DFT results

trigonal NbW2MoS8 (P3m1, No. 156)
functional: r2SCAN
density of states within about 0.4 eV of the Fermi energy: 0.195 states/eV per atom

orthorhombic Fe3CoPt4Ni4 (Pmm2, No. 25), +2% uniaxial strain parallel to [100]
functional: PBE
density of states within about 0.4 eV of the Fermi energy: 0.945 states/eV per atom
spin polarization near E_F: -53.59 %
maximum local spin moment: 3.090 μ_B
energy relative to the unstrained structure: 2.751 meV atom⁻¹
longitudinal stress in uniaxial tension (+) or compression (−): 3.360 GPa

La3FeAl2O9 (P4/mmm), +2% uniaxial strain along [001]
functional: LDA
density of states within about 0.4 eV of the Fermi energy: 0.181 states/eV per atom
spin polarization near E_F: -52.53 %
maximum local spin moment: 2.191 μ_B

RuCo2NiSi8 (R3m)
functional: LAK
density of states within about 0.4 eV of the Fermi energy: 0.295 states/eV per atom